Task: estimate the PET-OMAD-S (machine-learned potential) result for MgAl2HfN4 (P2/m).
Answer: atomic volume 9.6 A^3/atom

Q: What does DFT-HSE06 give for tetragonal TiAlC$_{2}$ (P4/mmm)?
A: The atomic volume is 9.9 A^3/atom.

Task: estimate the BLYP result for trigonal Ta$_{3}$Zr$_{3}$CN$_{2}$ (P3m1).
Answer: atomic volume 15.5 A^3/atom

Task: estimate the DFT-r2SCAN result for zinc-blende BeSe.
Answer: atomic volume 17.2 A^3/atom